DFT results

AlGa2BP4 [Cm] / r²SCAN / calculated band gap 1.17 eV